Relaxed structures from a DFT study of interstitial Cr in HfZrO4 (P21)

They can include metastable forms and reference structures, such as a clean host or a free molecule. Learned potentials proposed many of the starting structures, and made any amorphous part.

A periodic cell (CrHf16O64Zr16, charge +3, net moment 3 μB), relaxed in HSE06 with forces of up to 0.14 eV/Å left:
97
Lattice="-0.0046 0 10.5321 10.0993 0 5.2652 -0.0023 10.1551 5.266" pbc="T T T"
Zr 1.179 2.563 2.482
Zr 3.866 0.033 2.725
O 2.799 3.266 3.459
O 0.191 1.276 3.808
O 5.193 1.268 3.801
O 0.22 6.333 3.836
O 0.132 3.8 4.071
O 2.82 0.705 4.451
O 2.786 5.922 4.692
Hf 3.784 2.407 5.181
Hf 1.108 5.075 5.479
O 7.315 3.267 6.022
O 2.211 3.351 6.017
O 2.21 8.412 6.008
O 4.92 1.2 6.415
O 9.928 1.274 6.471
O 4.841 6.33 6.478
O 5.006 3.773 6.96
O 7.274 0.671 7.106
O 2.238 0.776 7.06
O 7.265 5.864 7.201
O 2.124 5.787 7.253
Zr 6.357 2.398 7.703
Zr 1.163 2.526 7.698
Zr 1.188 7.604 7.724
Zr 6.22 7.619 7.728
Zr 3.836 5.027 8.051
Zr 8.924 5.101 8.084
O 2.822 3.163 8.592
O 2.86 8.387 8.582
O 7.919 8.366 8.604
O 7.775 3.406 8.717
O 0.18 1.249 9.086
O 5.15 1.327 9.054
O 0.136 6.358 9.122
O 5.191 6.351 9.061
O 5.248 8.913 9.249
O 0.136 3.796 9.312
O 0.165 8.882 9.298
O 2.79 0.532 9.666
O 7.857 0.824 9.708
O 4.778 3.997 9.833
O 2.743 5.87 9.843
O 7.954 5.873 9.81
Hf 3.673 2.196 10.322
Hf 8.94 7.638 10.334
Hf 3.899 7.715 10.287
Hf 8.904 2.537 10.37
Hf 0.946 5.105 10.646
Hf 6.269 10.114 10.626
Hf 6.264 0.014 10.671
Hf 6.388 5.067 10.705
Hf 1.162 10.125 10.674
O 2.283 3.457 11.176
Cr 3.636 4.868 11.169
O 7.252 8.335 11.224
O 2.221 8.367 11.242
O 7.221 3.292 11.269
O 4.837 6.318 11.604
O 4.918 1.292 11.688
O 9.913 1.252 11.69
O 9.884 6.359 11.748
O 9.877 3.803 11.949
O 4.892 8.841 11.872
O 9.927 8.888 11.915
O 2.318 0.955 12.215
O 4.887 3.929 12.305
O 7.261 0.767 12.401
O 2.32 5.682 12.402
O 7.207 5.827 12.453
Zr 6.228 2.527 13.039
Zr 1.225 7.613 12.995
Zr 6.245 7.624 12.994
Zr 3.873 10.093 13.212
Zr 8.878 5.084 13.339
Zr 8.95 10.137 13.31
Zr 3.86 5.05 13.779
O 2.938 8.25 13.829
O 7.857 3.31 13.913
O 7.909 8.345 13.87
O 5.283 6.365 14.462
O 0.217 8.863 14.54
O 5.259 8.931 14.539
O 5.125 3.779 14.891
O 7.902 0.756 15.025
O 7.921 5.808 15.123
Hf 8.908 2.498 15.596
Hf 8.889 7.632 15.629
Hf 3.903 7.692 15.662
Hf 1.105 10.111 15.946
Hf 6.274 5.06 16.075
O 7.253 8.412 16.505
O 9.913 6.372 17.038
O 9.94 3.817 17.218
O 4.875 8.909 17.172
O 9.953 8.876 17.194
Zr 8.913 10.137 18.541

A periodic cell (CrHf16O64Zr16, charge +2, net moment 2 μB), relaxed in HSE06:
97
Lattice="-0.0046 0 10.5321 10.0993 0 5.2652 -0.0023 10.1551 5.266" pbc="T T T"
O 2.257 0.883 1.776
Zr 1.181 2.575 2.482
Zr 3.863 0.042 2.747
O 2.829 3.272 3.421
O 0.191 1.289 3.82
O 5.205 1.277 3.812
O 0.198 6.348 3.834
O 0.145 3.817 4.062
O 2.838 0.726 4.496
O 2.798 5.914 4.66
Hf 3.823 2.47 5.16
Hf 1.134 5.092 5.46
O 2.196 3.33 5.992
O 7.297 3.28 6.004
O 2.192 8.396 5.998
O 4.902 1.224 6.42
O 9.917 1.287 6.473
O 4.834 6.345 6.485
O 4.959 3.784 6.89
O 7.262 0.699 7.123
O 2.201 0.759 7.111
O 2.131 5.794 7.242
O 7.237 5.852 7.209
Zr 6.332 2.438 7.683
Zr 1.157 2.542 7.702
Zr 1.183 7.616 7.727
Zr 6.21 7.63 7.732
Zr 8.947 0.002 8.053
Zr 3.84 5.055 8.066
Zr 8.913 5.108 8.078
O 2.83 3.187 8.575
O 2.857 8.399 8.587
O 7.915 8.367 8.604
O 7.804 3.375 8.69
O 5.177 1.323 9.05
O 0.179 1.267 9.1
O 0.132 6.373 9.121
O 5.188 6.37 9.08
O 0.157 3.817 9.316
O 0.166 8.899 9.305
O 5.245 8.921 9.266
O 2.805 0.574 9.711
O 7.876 0.8 9.747
O 4.848 3.981 9.758
O 2.731 5.916 9.818
O 7.934 5.863 9.817
Hf 3.728 2.259 10.288
Hf 8.931 7.638 10.34
Hf 3.889 7.717 10.3
Hf 8.915 2.549 10.367
Hf 6.257 10.133 10.638
Hf 6.249 0.014 10.681
Hf 0.981 5.134 10.67
Hf 6.349 5.067 10.733
Hf 1.167 10.147 10.682
O 2.276 3.413 11.188
Cr 3.618 4.865 11.179
O 2.211 8.385 11.245
O 7.248 8.355 11.227
O 7.25 3.296 11.269
O 4.832 6.345 11.648
O 4.894 1.299 11.697
O 9.906 1.269 11.702
O 9.894 6.37 11.74
O 9.888 3.819 11.946
O 4.883 8.865 11.887
O 9.92 8.9 11.926
O 4.952 3.912 12.252
O 7.245 0.749 12.417
O 2.244 5.732 12.396
O 7.215 5.843 12.466
Zr 6.24 2.537 13.05
Zr 1.207 7.619 12.99
Zr 6.235 7.637 12.998
Zr 3.861 10.11 13.23
Zr 8.891 5.096 13.334
Zr 3.873 5.071 13.637
O 2.917 8.279 13.834
O 7.892 3.307 13.902
O 7.904 8.363 13.873
O 5.279 6.383 14.454
O 5.243 8.935 14.547
O 0.2 8.879 14.555
O 5.175 3.791 14.825
O 7.902 0.766 15.04
O 7.914 5.816 15.119
Hf 8.918 2.524 15.604
Hf 8.887 7.643 15.624
Hf 3.885 7.677 15.652
Hf 6.249 5.086 16.046
Hf 1.112 10.127 15.958
O 7.233 8.397 16.5
O 9.88 6.385 17.032
O 9.932 3.827 17.213
O 4.862 8.914 17.182
O 9.937 8.89 17.196
Zr 8.915 10.151 18.556

A periodic cell (CrHf16O64Zr16, charge +1, net moment 1 μB), relaxed in HSE06 with forces of up to 0.12 eV/Å left:
97
Lattice="-0.0046 0 10.5321 10.0993 0 5.2652 -0.0023 10.1551 5.266" pbc="T T T"
O 2.212 0.821 1.852
Zr 1.176 2.57 2.469
Zr 3.858 0.034 2.766
O 2.842 3.261 3.397
O 0.184 1.288 3.83
O 5.211 1.273 3.835
O 0.19 6.351 3.831
O 0.157 3.818 4.055
O 2.851 0.733 4.531
O 7.9 0.763 4.527
O 2.803 5.898 4.607
Hf 3.84 2.499 5.149
Hf 1.171 0.002 5.423
Hf 1.148 5.094 5.443
O 2.194 3.321 5.985
O 7.27 3.275 5.998
O 2.192 8.386 5.992
O 4.882 1.242 6.447
O 9.912 1.287 6.472
O 4.834 6.341 6.48
O 4.924 3.793 6.817
O 2.185 0.751 7.143
O 7.247 0.727 7.153
O 2.141 5.807 7.201
O 7.219 5.832 7.207
Zr 1.169 2.547 7.721
Zr 6.292 2.48 7.705
Zr 1.186 7.62 7.732
Zr 6.213 7.628 7.741
Zr 8.934 0.007 8.059
Zr 3.84 5.075 8.055
Zr 8.902 5.107 8.078
O 2.845 3.222 8.578
O 2.858 8.402 8.597
O 7.915 8.363 8.607
O 7.834 3.343 8.672
O 0.171 1.271 9.105
O 5.204 1.299 9.074
O 0.125 6.373 9.111
O 5.181 6.382 9.087
O 0.164 3.812 9.313
O 0.167 8.899 9.318
O 5.239 8.916 9.296
O 4.982 3.936 9.614
O 2.71 5.949 9.748
O 2.816 0.637 9.754
O 7.888 0.781 9.782
O 7.92 5.868 9.814
Hf 3.805 2.368 10.322
Hf 3.875 7.693 10.321
Hf 8.921 2.549 10.368
Hf 8.927 7.641 10.353
Hf 6.242 0.002 10.691
Hf 1.014 5.118 10.681
Hf 6.319 5.077 10.743
Hf 6.243 10.148 10.669
Cr 3.622 4.842 11.069
O 2.219 3.366 11.201
O 2.202 8.392 11.247
O 7.249 8.372 11.239
O 7.267 3.3 11.275
O 4.886 1.27 11.723
O 9.905 1.272 11.718
O 4.847 6.339 11.68
O 9.899 6.367 11.732
O 9.904 3.821 11.946
O 4.875 8.875 11.915
O 9.923 8.9 11.944
O 4.949 3.852 12.158
O 7.24 0.737 12.434
O 2.245 5.768 12.355
O 7.234 5.851 12.476
Zr 6.243 2.53 13.046
Zr 1.208 7.612 12.984
Zr 6.23 7.636 13.005
Zr 8.9 5.091 13.331
Zr 3.852 10.134 13.278
Zr 3.881 5.057 13.54
O 7.901 3.298 13.899
O 2.895 8.311 13.85
O 7.898 8.369 13.882
O 5.274 6.375 14.437
O 0.194 8.884 14.573
O 5.234 8.918 14.569
O 5.204 3.785 14.754
O 7.912 5.815 15.12
Hf 8.913 2.532 15.616
Hf 8.891 7.637 15.625
Hf 3.875 7.654 15.644
Hf 6.238 5.085 16.016
Hf 1.138 10.145 15.964
O 7.233 8.381 16.508
O 9.876 6.381 17.03
O 9.901 3.828 17.213
O 4.863 8.898 17.201
O 9.934 8.892 17.208
Zr 8.917 10.153 18.575

A periodic cell (CrHf16O64Zr16, net moment 2 μB), relaxed in HSE06 with forces of up to 0.13 eV/Å left:
97
Lattice="-0.0046 0 10.5321 10.0993 0 5.2652 -0.0023 10.1551 5.266" pbc="T T T"
O 2.198 0.794 1.895
Zr 1.185 2.566 2.455
Zr 3.868 0.041 2.782
O 2.876 3.233 3.379
O 0.203 1.278 3.836
O 5.235 1.27 3.849
O 0.175 6.35 3.855
O 0.203 3.817 4.047
O 2.876 0.718 4.567
O 7.915 0.73 4.555
O 2.815 5.877 4.614
Hf 3.874 2.513 5.14
Hf 1.179 0.002 5.436
Hf 1.158 5.083 5.455
O 2.182 3.279 5.971
O 7.249 3.269 5.981
O 2.192 8.373 6.006
O 4.881 1.255 6.476
O 9.925 1.282 6.469
O 4.847 6.354 6.505
O 4.86 3.806 6.688
O 2.178 0.733 7.177
O 7.248 0.706 7.181
O 2.153 5.785 7.205
O 7.196 5.783 7.221
Zr 1.178 2.537 7.724
Zr 6.255 2.534 7.718
Zr 1.194 7.601 7.753
Zr 6.211 7.611 7.752
Zr 8.929 0.005 8.063
Zr 3.853 5.037 8.111
Zr 8.9 5.084 8.084
O 2.898 3.216 8.57
O 7.971 3.237 8.601
O 7.921 8.336 8.609
O 2.859 8.418 8.606
O 5.24 1.235 9.095
O 0.174 1.266 9.11
O 0.087 6.363 9.1
O 5.179 6.353 9.139
O 5.379 3.743 9.257
O 0.164 3.801 9.299
O 0.175 8.884 9.335
O 5.248 8.904 9.312
O 2.65 6.019 9.735
O 2.841 0.708 9.803
O 7.925 0.728 9.828
O 7.906 5.83 9.817
Hf 3.921 2.485 10.308
Hf 3.858 7.707 10.337
Hf 8.939 2.537 10.355
Hf 8.924 7.624 10.364
Hf 6.256 5.046 10.686
Hf 0.983 5.114 10.684
Hf 6.243 10.151 10.707
Cr 3.502 4.928 11.102
O 2.211 3.367 11.188
O 7.239 8.349 11.244
O 7.278 3.285 11.254
O 2.195 8.39 11.27
O 4.887 1.26 11.737
O 9.918 1.273 11.732
O 4.811 6.339 11.706
O 9.893 6.352 11.741
O 9.912 3.811 11.941
O 4.871 8.883 11.941
O 4.893 3.807 11.969
O 9.928 8.887 11.964
O 2.147 5.789 12.429
O 7.233 0.722 12.454
O 7.195 5.808 12.454
Zr 6.227 2.534 13.004
Zr 1.19 7.615 13.005
Zr 6.217 7.614 13.005
Zr 8.875 5.07 13.313
Zr 3.852 10.142 13.33
Zr 3.879 5.046 13.519
O 7.912 3.251 13.876
O 2.871 8.33 13.888
O 7.889 8.35 13.881
O 5.267 6.367 14.45
O 5.258 3.772 14.65
O 0.184 8.886 14.599
O 5.226 8.884 14.593
O 7.897 5.797 15.106
Hf 8.902 2.523 15.617
Hf 8.882 7.632 15.622
Hf 3.873 7.636 15.663
Hf 6.214 5.082 16.003
Hf 6.233 10.143 15.961
Hf 1.173 10.151 15.971
O 7.218 8.346 16.52
O 9.831 6.38 17.038
O 9.888 3.819 17.196
O 4.866 8.893 17.223
O 9.921 8.892 17.215
Zr 8.917 10.149 18.589

A periodic cell (CrHf16O64Zr16, charge -1, net moment 1 μB), relaxed in HSE06 with forces of up to 0.17 eV/Å left:
97
Lattice="-0.0046 0 10.5321 10.0993 0 5.2652 -0.0023 10.1551 5.266" pbc="T T T"
O 2.209 0.843 1.942
Zr 1.013 2.563 2.478
Zr 3.961 0.016 2.879
O 2.638 3.542 3.445
O 0.167 6.34 3.822
O 0.165 1.257 3.885
O 5.482 1.157 4.021
O 0.075 3.824 4.082
O 2.873 0.669 4.603
O 8.004 0.665 4.598
O 2.836 5.927 4.562
Hf 3.873 2.458 4.941
Hf 1.202 5.037 5.398
O 2.179 3.245 5.948
O 7.218 3.257 5.947
O 2.215 8.43 5.994
O 4.84 1.27 6.493
O 9.879 1.271 6.494
O 4.856 6.369 6.457
O 4.873 3.837 6.642
O 2.146 0.705 7.193
O 7.232 0.712 7.203
O 2.172 5.806 7.154
O 7.199 5.787 7.18
Zr 1.173 2.544 7.693
Zr 6.208 2.554 7.68
Zr 1.195 7.609 7.728
Zr 6.237 7.618 7.736
Zr 3.871 -0.001 8.016
Zr 3.877 5.098 8.009
Zr 8.877 5.086 8.063
O 2.85 3.309 8.538
O 7.908 3.231 8.59
O 2.857 8.32 8.618
O 7.952 8.308 8.597
O 0.204 1.281 9.126
O 5.254 1.253 9.076
O 0.168 6.341 9.098
O 5.216 6.339 9.1
O 0.189 3.807 9.305
O 5.269 3.829 9.251
O 5.264 8.834 9.347
O 0.183 8.875 9.331
O 2.856 0.73 9.778
O 7.908 0.712 9.831
O 2.849 5.809 9.795
O 7.876 5.815 9.818
Hf 3.883 2.524 10.168
Hf 3.855 7.601 10.343
Hf 8.863 2.534 10.384
Hf 8.95 7.605 10.356
Hf 1.176 0.029 10.711
Hf 1.169 5.081 10.683
Hf 6.212 5.064 10.699
Hf 1.157 10.146 10.714
Hf 6.266 10.126 10.754
O 2.17 3.285 11.216
O 7.193 3.277 11.245
O 2.191 8.357 11.246
O 7.279 8.309 11.257
O 4.856 1.275 11.697
O 9.887 1.271 11.748
O 9.925 6.332 11.705
O 4.868 6.358 11.728
O 4.779 3.818 11.931
O 9.902 3.804 11.939
O 4.891 8.872 11.947
O 9.943 8.893 11.956
O 2.173 5.845 12.409
O 7.229 0.686 12.456
O 7.212 5.784 12.454
Cr 3.457 2.427 12.597
Zr 6.142 2.481 13.029
Zr 1.183 7.627 12.996
Zr 6.243 7.608 12.995
Zr 8.919 0.005 13.345
Zr 8.898 5.054 13.329
Zr 8.908 10.143 13.344
Zr 3.833 5.167 13.356
O 7.905 3.262 13.894
O 2.89 8.336 13.857
O 7.929 8.327 13.872
O 5.233 6.374 14.396
O 5.201 3.846 14.556
O 0.214 8.89 14.603
O 5.242 8.899 14.581
O 7.902 5.81 15.087
Hf 8.898 2.537 15.593
Hf 8.921 7.601 15.627
Hf 3.873 7.672 15.642
Hf 6.198 5.072 15.946
Hf 6.226 10.145 15.966
O 7.242 8.336 16.493
O 9.904 6.356 16.997
O 9.846 3.842 17.166
O 4.898 8.896 17.212
O 9.921 8.889 17.218

A periodic cell (CrHf16O64Zr16, charge +2, net moment 4 μB), relaxed in HSE06:
97
Lattice="-0.0046 0 10.5321 10.0993 0 5.2652 -0.0023 10.1551 5.266" pbc="T T T"
O 2.222 0.843 1.857
Zr 1.187 2.581 2.47
Zr 3.866 0.045 2.771
O 2.854 3.279 3.409
O 0.203 1.302 3.829
O 5.22 1.291 3.833
O 0.188 6.362 3.87
O 0.18 3.829 4.061
O 2.864 0.723 4.545
O 7.913 0.745 4.54
O 2.827 5.874 4.664
Hf 3.854 2.493 5.154
Hf 1.172 0.005 5.429
Hf 6.253 0.004 5.427
Hf 1.113 5.088 5.476
O 2.185 3.308 5.99
O 7.25 3.283 5.996
O 2.193 8.407 6.005
O 4.884 1.248 6.463
O 9.926 1.305 6.473
O 4.846 6.355 6.491
O 4.874 3.803 6.716
O 2.19 0.75 7.159
O 7.246 0.735 7.169
O 2.144 5.817 7.216
O 7.204 5.798 7.23
Zr 1.177 2.545 7.721
Zr 6.25 2.543 7.738
Zr 1.173 7.637 7.736
Zr 6.222 7.622 7.756
Zr 3.852 5.064 8.014
Zr 8.928 0.033 8.052
Zr 8.917 5.097 8.087
O 2.878 3.25 8.586
O 7.927 3.288 8.627
O 2.858 8.401 8.602
O 7.926 8.351 8.61
O 5.221 1.228 9.068
O 0.177 1.283 9.111
O 5.159 6.345 9.114
O 0.111 6.379 9.114
O 0.131 3.82 9.31
O 5.255 3.764 9.341
O 0.174 8.907 9.311
O 5.253 8.918 9.297
O 2.841 0.681 9.768
O 7.92 0.751 9.81
O 7.921 5.85 9.822
O 2.689 5.925 9.792
Hf 3.884 2.367 10.261
Hf 3.874 7.732 10.313
Hf 8.935 2.539 10.359
Hf 8.935 7.654 10.353
Hf 1.147 0.011 10.699
Hf 6.315 5.046 10.669
Hf 0.918 5.136 10.655
O 7.258 3.293 11.249
O 2.27 3.412 11.156
Cr 3.546 4.899 11.151
O 7.241 8.357 11.244
O 2.202 8.385 11.262
O 4.895 1.266 11.704
O 9.923 1.283 11.726
O 4.785 6.317 11.668
O 9.874 6.372 11.757
O 9.901 3.825 11.95
O 4.876 8.864 11.915
O 9.918 8.915 11.936
O 4.872 3.831 12.035
O 7.238 0.742 12.442
O 2.155 5.758 12.477
O 7.171 5.811 12.453
Zr 6.23 2.532 13.007
Zr 1.19 7.628 13.007
Zr 6.24 7.63 12.998
Zr 8.925 0.006 13.309
Zr 8.864 5.09 13.318
Zr 3.855 10.108 13.276
Zr 3.852 5.092 13.674
O 7.88 3.282 13.887
O 2.89 8.299 13.88
O 7.894 8.365 13.877
O 5.259 6.377 14.456
O 0.198 8.901 14.576
O 5.236 8.895 14.58
O 5.202 3.815 14.69
O 7.911 5.819 15.107
Hf 8.888 2.52 15.617
Hf 8.889 7.666 15.621
Hf 3.887 7.687 15.683
Hf 6.253 5.089 16.021
Hf 6.255 10.142 15.957
O 7.22 8.356 16.52
O 9.84 6.393 17.035
O 9.919 3.834 17.198
O 4.865 8.901 17.214
O 9.923 8.902 17.199

A periodic cell (CrHf16O64Zr16), relaxed in HSE06 with forces of up to 0.12 eV/Å left:
97
Lattice="-0.0046 0 10.5321 10.0993 0 5.2652 -0.0023 10.1551 5.266" pbc="T T T"
O 2.2 0.804 1.875
Zr 1.1 2.531 2.512
O 4.959 1.421 3.55
O 2.685 3.485 3.483
O 0.162 6.339 3.839
O 0.154 1.241 3.873
O 0.103 3.822 4.098
O 7.802 0.815 4.493
O 2.803 0.719 4.568
O 2.831 5.904 4.575
Hf 3.843 2.521 5.082
Hf 1.192 5.052 5.42
O 2.166 3.27 5.986
O 7.247 3.3 5.97
O 2.239 8.441 6.031
O 4.909 1.241 6.333
O 9.872 1.253 6.464
O 4.862 6.345 6.479
O 4.845 3.793 6.673
O 7.243 0.702 7.177
O 2.174 0.752 7.168
O 2.176 5.814 7.172
O 7.223 5.812 7.191
Zr 1.159 2.547 7.731
Zr 6.238 2.541 7.682
Zr 1.165 7.595 7.733
Zr 6.246 7.613 7.739
Zr 3.872 5.106 8.047
Zr 8.902 5.065 8.06
Zr 3.814 10.035 8.056
O 7.918 3.24 8.583
O 2.826 3.332 8.566
O 7.906 8.368 8.644
O 2.835 8.255 8.663
O 5.2 1.239 8.965
O 0.133 1.261 9.118
O 0.189 6.332 9.124
O 5.23 6.373 9.123
O 0.203 3.795 9.346
O 5.277 3.824 9.268
O 0.182 8.869 9.335
O 5.218 8.927 9.351
O 2.808 0.75 9.742
O 7.884 0.743 9.8
O 2.879 5.792 9.836
O 7.884 5.831 9.809
Hf 3.885 2.503 10.178
Hf 8.905 2.527 10.363
Hf 3.868 7.596 10.39
Hf 8.946 7.592 10.359
Hf 1.161 0.013 10.692
Hf 1.205 5.057 10.726
Hf 6.223 5.077 10.697
Hf 1.157 10.146 10.711
Hf 6.291 10.07 10.741
O 7.257 3.307 11.221
O 2.272 3.274 11.306
O 7.276 8.343 11.271
O 2.21 8.377 11.28
O 4.9 1.263 11.556
O 9.89 1.263 11.743
O 4.883 6.341 11.74
O 9.927 6.337 11.724
O 9.929 8.878 11.947
O 4.885 3.795 11.972
O 9.912 3.806 11.97
O 4.892 8.849 11.969
O 7.236 0.73 12.422
O 2.195 5.836 12.44
O 7.243 5.803 12.451
Cr 3.582 2.338 12.624
Zr 6.304 2.542 12.973
Zr 1.185 7.604 13.006
Zr 6.238 7.585 13.03
Zr 8.927 5.086 13.339
Zr 3.834 10.117 13.272
Zr 8.911 10.137 13.337
Zr 3.866 5.083 13.368
O 7.93 3.315 13.899
O 7.922 8.333 13.89
O 2.861 8.352 13.896
O 5.238 6.351 14.407
O 5.208 3.83 14.63
O 0.182 8.881 14.603
O 5.226 8.877 14.593
O 7.901 5.826 15.093
Hf 8.916 2.554 15.629
Hf 3.865 7.631 15.644
Hf 8.93 7.595 15.64
Hf 6.231 10.126 15.932
Hf 6.21 5.08 15.963
O 7.264 8.354 16.521
O 9.926 6.34 17.003
O 9.909 3.818 17.193
O 4.9 8.862 17.215
O 9.915 8.873 17.234
Zr 8.903 10.153 18.585

A periodic cell (CrHf16O64Zr16, charge +6), relaxed in DD-RSH-CAM with forces of up to 0.22 eV/Å left:
97
Lattice="-0.0046 0 10.5321 10.0993 0 5.2652 -0.0023 10.1551 5.266" pbc="T T T"
O 2.301 0.726 1.855
Zr 1.203 2.48 2.457
O 2.9 3.278 3.276
O 5.26 1.213 3.789
O 0.109 6.37 3.962
O 0.132 3.777 4.155
O 2.768 0.9 4.473
Hf 4.008 2.496 5.025
Hf 1.114 5.166 5.441
O 0.05 1.16 5.785
O 2.402 3.512 5.811
O 7.171 3.474 6.141
O 5.016 1.198 6.405
O 2.383 8.263 6.37
O 4.824 6.292 6.565
O 7.56 1.097 6.844
Zr 1.236 2.334 6.819
O 4.809 3.735 6.787
O 2.344 0.652 7.016
O 7.297 5.989 7.138
O 2.147 5.795 7.231
Zr 6.177 2.515 7.777
Zr 1.147 7.523 7.917
Zr 6.195 7.546 7.87
Zr 3.824 5.084 8.047
Zr 8.896 5.093 8.122
Zr 3.842 10.11 8.131
O 9.883 1.326 8.494
O 0.293 1.475 8.592
O 2.319 3.165 8.598
O 7.705 3.49 8.703
O 7.698 8.444 8.917
O 2.605 8.566 9.033
O 4.99 1.269 9.066
O 5.154 6.291 9.136
O 0.12 6.208 9.235
O 5.034 3.785 9.387
O 0.027 8.774 9.41
O 5.142 8.819 9.449
O 7.585 0.873 9.536
Cr 1.228 2.363 9.582
O 0.125 3.664 9.689
O 2.538 1.108 9.823
O 2.768 5.855 9.804
O 7.802 5.976 9.835
Hf 8.767 2.447 10.157
Hf 3.907 7.482 10.469
Hf 8.879 7.622 10.501
Hf 4.031 2.48 10.56
Hf 1.438 9.736 10.58
Hf 6.252 5.02 10.701
Hf 6.295 10.087 10.651
Hf 1.15 5.173 10.863
O 0.357 1.513 11.01
O 2.188 3.288 11.101
O 7.306 3.361 11.307
O 2.412 8.258 11.605
O 7.474 8.632 11.628
O 4.985 1.181 11.732
O 4.909 6.27 11.794
O 9.893 6.396 11.849
O 4.918 3.74 12.016
O 9.962 3.809 12.019
O 4.981 8.824 12.055
O 0.025 8.882 12.078
O 10.07 8.948 12.056
O 7.453 0.939 12.254
O 7.277 5.864 12.448
O 2.197 5.801 12.502
Zr 6.345 2.521 13.013
Zr 6.223 7.528 13.129
Zr 1.214 7.598 13.209
Zr 8.854 5.038 13.345
Zr 8.678 9.944 13.271
Zr 3.904 10.061 13.273
Zr 3.86 5.027 13.377
O 7.923 3.315 14.048
O 7.693 8.409 14.214
O 2.614 8.732 14.355
O 5.162 6.333 14.462
O 5.268 3.808 14.632
O 0.036 8.932 14.698
O 5.152 8.86 14.685
O 7.902 0.773 14.901
O 2.722 6.019 15.016
O 7.808 5.89 15.074
Hf 3.894 7.56 15.727
Hf 8.576 2.428 15.845
Hf 8.855 7.526 15.765
Hf 6.195 5.11 16.02
Hf 1.411 9.77 16.028
Hf 6.277 10.056 16.004
O 7.519 8.634 16.896
O 9.925 6.388 17.15
O 4.959 8.823 17.326
O 9.93 3.809 17.371
Zr 8.702 9.857 18.467

A periodic cell (CrHf16O64Zr16, charge +5, net moment 1 μB), relaxed in DD-RSH-CAM with forces of up to 0.13 eV/Å left:
97
Lattice="-0.0046 0 10.5321 10.0993 0 5.2652 -0.0023 10.1551 5.266" pbc="T T T"
O 2.293 0.714 1.87
Zr 1.193 2.473 2.459
O 2.893 3.277 3.281
O 5.255 1.218 3.79
O 0.098 6.365 3.95
O 0.145 3.784 4.14
O 2.774 0.9 4.47
Hf 3.996 2.5 5.03
Hf 1.105 5.163 5.434
O 0.067 1.176 5.848
O 2.396 3.514 5.828
O 7.194 3.475 6.123
O 5.01 1.211 6.407
O 2.384 8.278 6.358
O 4.819 6.288 6.552
O 4.822 3.743 6.771
O 7.55 1.091 6.873
Zr 1.257 2.358 6.91
O 2.358 0.653 7.005
O 7.281 5.972 7.149
O 2.136 5.817 7.219
Zr 6.196 2.531 7.758
Zr 1.142 7.546 7.906
Zr 6.192 7.54 7.877
Zr 3.779 5.052 8.052
Zr 8.896 5.082 8.111
Zr 3.842 10.11 8.125
O 9.899 1.326 8.538
O 0.292 1.462 8.639
O 2.408 3.197 8.607
O 7.732 3.472 8.701
O 7.714 8.446 8.895
O 2.606 8.57 9.026
O 5.063 1.264 9.068
O 5.13 6.285 9.126
O 0.118 6.259 9.227
O 5.069 3.788 9.369
O 0.025 8.811 9.414
O 5.151 8.82 9.462
O 7.644 0.844 9.591
O 0.082 3.734 9.625
Cr 1.269 2.34 9.652
O 2.609 1.05 9.795
O 2.761 5.846 9.809
O 7.79 5.982 9.83
Hf 8.802 2.457 10.186
Hf 4.038 2.481 10.507
Hf 3.9 7.48 10.461
Hf 8.876 7.624 10.495
Hf 1.437 9.76 10.592
Hf 6.254 5.022 10.705
Hf 6.295 10.101 10.666
Hf 1.11 5.155 10.821
O 0.331 1.493 11.059
O 2.172 3.253 11.099
O 7.276 3.339 11.286
O 2.386 8.241 11.579
O 7.461 8.62 11.609
O 4.968 1.19 11.723
O 4.906 6.275 11.788
O 9.888 6.393 11.841
O 4.888 3.747 11.998
O 9.934 3.797 11.973
O 4.968 8.83 12.075
O 0.015 8.876 12.083
O 10.064 8.946 12.058
O 7.43 0.928 12.289
O 2.178 5.777 12.492
O 7.276 5.842 12.458
Zr 6.315 2.531 13.003
Zr 6.226 7.518 13.118
Zr 1.214 7.581 13.195
Zr 8.683 9.959 13.282
Zr 3.901 10.08 13.309
Zr 3.841 5.027 13.368
Zr 8.89 5.016 13.372
O 7.885 3.319 14.018
O 7.7 8.4 14.19
O 2.616 8.702 14.328
O 5.156 6.332 14.451
O 5.252 3.811 14.624
O 0.043 8.922 14.703
O 5.15 8.861 14.705
O 7.908 0.775 14.924
O 2.715 6.013 15.01
O 7.812 5.892 15.084
Hf 3.892 7.553 15.728
Hf 8.619 2.464 15.797
Hf 8.857 7.548 15.758
Hf 6.192 5.107 16.017
Hf 1.41 9.783 16.016
Hf 6.276 10.067 16.011
O 7.498 8.617 16.874
O 9.909 6.381 17.133
O 4.957 8.824 17.342
O 9.929 3.809 17.373
Zr 8.723 9.888 18.489
